{"compound": "HfNbP2", "space_group": "P-3m1", "system": "P-3m1 order with 25% unlike pairs", "method": "DFT-r2SCAN", "remark": "doubtful: it includes the strain energy of another functional's geometry", "relative energy vs. P-6m2 ordering [meV atom⁻¹]": 11.00}
{"compound": "intermetallic RhCu", "space_group": "Pmma", "method": "DFT-r2SCAN", "remark": "doubtful: it includes the strain energy of another functional's geometry", "relative energy vs. P-6m2 ordering [meV atom⁻¹]": 8.807}